Simulation summary

CuAgBrI (P3m1) / HSE06 / calculated band gap: 2.12 eV